Computed values

LAK gives In_Pd in Pd₂PtZn₃Zr₃ (P31m) (substituted fraction x = 1/6) a N(E) within ~0.4 eV of EF of 0.605 states/eV per atom. HSE06 hybrid DFT predicts that a neutral K vacancy (14-fold site) in K2Li2SSe (P4mm) (24-atom cell) (remark: doubtful: a hybrid seldom loses a moment, so this one has probably kept a false state from its start) has a theoretical maximum gap around the Fermi energy of 3.853 eV, a theoretical HOMO-LUMO gap of 0.000 eV, a total spin magnetic moment of the cell of 0.000 Bohr magnetons and a largest on-site spin moment of 0.000 Bohr magnetons. MACE-MPA-0 (machine-learned potential) gives HfN₂Nb (Pbcm) a compression modulus of 311 GPa. r2SCAN meta-GGA gives Hf_Al (site 2 of 2) in D022 Al₃V (substituted fraction x = 1/27) an a-axis length of 3.775 Å, a c of 8.273 Å, an average distance from the dopant site to its 12 nearest neighbors of 2.792 Å and an atomic volume change ΔΩ/Ω0 of 2.073 %. rMS-RPBEl gives Sc8Te3Se (Amm2) a theoretical bandgap energy of 0.00 eV. HSE06 hybrid DFT gives v_N⁰ in Ge₃NZr₅ (P6₃/mcm) (vs. pure elements, 36 atoms/cell) (remark: doubtful: it includes the strain energy of another functional's geometry) a formation energy of 3.03 eV. HSE06 hybrid DFT predicts that Zr_Y in Al₆Y (P4/nbm) (substituted fraction x = 1/4) has a N(E) within ~0.4 eV of EF of 0.248 states/eV per atom. DFT-LDA predicts that P_Se (site 1 of 2) in NbS₃SeW (P3m1) (25% P-doped) has a N(E) within ~0.4 eV of EF of 0.483 states/eV per atom.